intermetallic MnCo$_3$ [Pmm2] by PBE (remark: doubtful) => E$_{form}$ 0.07 eV atom⁻¹
ordered Sn$_{0.5}$Si$_{0.5}$ [R-3m] by SCAN (remark: doubtful: it includes the strain energy of another functional's geometry) => E$_{form}$ 0.26 eV atom⁻¹
TaVNbCN$_2$ [Amm2], superlattice with a 1 + 1 repeat by PET-MAD-S 1.6 (machine-learned potential) => E$_{form}$ -0.92 eV atom⁻¹
hafnium tin chloride HfSnCl$_8$ [P-1], superlattice with a 2 + 2 repeat by r2SCAN (remark: doubtful: it includes the strain energy of another functional's geometry) => E$_{form}$ -1.60 eV atom⁻¹
ordered TiTa$_{0.5}$Nb$_{0.5}$Ru$_2$ [P4/mmm], superlattice with a 1 + 1 repeat by LDA (remark: doubtful: it includes the strain energy of another functional's geometry) => E$_{form}$ -0.49 eV atom⁻¹
ordered Pb$_2$CSn$_{0.5}$Ge$_{0.5}$ [P3m1], superlattice with a 1 + 1 repeat by PBE => E$_{form}$ 0.90 eV atom⁻¹
ordered K$_{0.5}$Li$_{0.5}$NbO$_3$ [R3] by PBEsol => E$_{form}$ -2.56 eV atom⁻¹
ordered PdGe$_{0.5}$Si$_{0.5}$ [Pmn2$_1$] by PBE (remark: doubtful: it includes the strain energy of another functional's geometry) => E$_{form}$ -0.47 eV atom⁻¹
SnPbSSe [P3m1], superlattice with a 1 + 1 repeat by vdW-DF-cx (remark: doubtful: it includes the strain energy of another functional's geometry) => E$_{form}$ -0.55 eV atom⁻¹
Cs2SnGeI4Br2 [Pmmm], 1 + 1 superlattice by PBEsol => E$_{form}$ -1.10 eV atom⁻¹
MoTeSe [P6$_3$mc] by LDA => E$_{form}$ -0.49 eV atom⁻¹
cesium palladium platinum carbide Cs$_4$PdPtC$_4$ [P-3m1], superlattice with a 1 + 1 repeat by LDA (remark: doubtful: it includes the strain energy of another functional's geometry) => E$_{form}$ 0.02 eV atom⁻¹
lithium gallium disulfide (LiGaS$_2$) [P-3m1] by PBE+D3 => E$_{form}$ -1.03 eV atom⁻¹
Sb$_2$Se$_2$Te, 2D sheet by r2SCAN+D3(BJ) => E$_{form}$ -0.14 eV atom⁻¹
ordered Al$_{0.5}$Ga$_{0.5}$P$_{0.5}$As$_{0.25}$Sb$_{0.25}$ [Cm], superlattice with a 2 + 2 repeat by PBEsol => E$_{form}$ -0.32 eV atom⁻¹
PdNiSiGe [Pm], superlattice with a 1 + 1 repeat by PBE => E$_{form}$ -0.38 eV atom⁻¹